Simulation summary

Formula; System; Theory; Remark; Result
P at the bcc Mo Σ13 (510)[001] symmetric tilt boundary; areal solute density 1/0.76 nm⁻²; RPBE; the same calculation in r2SCAN missed its lab check; energy change on moving the solute from a substitutional site in bulk Mo to the most stable segregation site -2.30 eV
P at the Mo(110)/TiN(111) coincidence interface with Ti-terminated TiN; solute replacing the most open Mo atom, one per 0.98 nm², 14:13 surface-cell coincidence, 0.8° rotation, strain on TiN 0.2% and -2.7%; r2SCAN meta-GGA; "not checked against measurements; an idealized interface, with no sites tried inside the TiN"; dopant or impurity segregation energy, bulk Mo substitutional site as zero (negative if trapped) -0.74 eV